First-principles data

IrNi2CuAl2 [P-4m2] was studied in MACE-MPA-0 (machine-learned potential), where its formation energy equals -0.13 eV per atom.